Calculated properties

crystal	space group	method	mean Bader charge (Ba) [e]	mean Bader charge (Cu) [e]	mean Bader charge (Te) [e]	mean Bader charge (Cl) [e]	mean Bader charge (O) [e]
Ba₂Cu₄Te₄O₁₁Cl₄	P1̄	r²SCAN+U	1.67	0.93	2.34	-0.70	-1.24